Simulation summary

crystal & system & theory & remark & net s spin on the atom (in its PAW sphere) [electrons] & net p spin on the atom (in its PAW sphere) [electrons] & net d spin on the atom (in its PAW sphere) [electrons] \\
\hline
InGaZnO$_4$ (amorphous, low density, 5.53 g/cm³) & Ga atom (neighbours O at 1.85, 1.86, 1.93, 2.01 and 2.18 Å; nearest metal Zn at 2.77 Å; 3.26 Å from the defect) at interstitial H (charge 0; as H on metal; nearest metals Zn at 1.8 Å, Zn at 1.8 Å, Zn at 2.8 Å, Ga at 3.1 Å and Ga at 3.1 Å) & LAK on r²SCAN geometries & a learned potential made the glass; the structure isn't a minimum in HSE06; this form is never the stable one in HSE06 & -0.003 & -0.003 & 0.002 \\